Computed values

Task: estimate the r2SCAN meta-GGA result for polar orthorhombic (Pca21) HfO2 with Sc on 12.5% of the cation sites and compensating vacancies on 3.12% of the O sites (ε_biax = 0%, (001) film, one Hf28Sc4O62 SQS, monodomain, axes: 1 long, 3 along P (P = 0 in fluorite)) (remark: not checked against measurements).
Answer: stiffness tensor element c11 363 GPa, stiffness tensor element c22 395 GPa, stiffness tensor element c33 396 GPa, stiffness tensor element c23 129 GPa, stiffness tensor element c13 107 GPa and stiffness tensor element c12 140 GPa

Q: What does r2SCAN meta-GGA give for polar orthorhombic (space group No. 29) Hf0.5Zr0.5O2 co-substituted with Ga (3.12% of cation sites) and Sc (3.12% of cation sites) plus compensating O-site vacancies (1.56% of O sites) (unstressed, one Hf15Zr15GaScO63 special quasi-random structure, single-domain, long axis labelled 1, positive 3 along the polarization relative to the fluorite parent phase) (remark: not checked against measurements)?
A: The stiffness tensor element c11 is 344 GPa, the stiffness tensor element c22 is 390 GPa, the stiffness tensor element c33 is 393 GPa, the stiffness tensor element c23 is 129 GPa, the stiffness tensor element c13 is 102 GPa and the stiffness tensor element c12 is 134 GPa.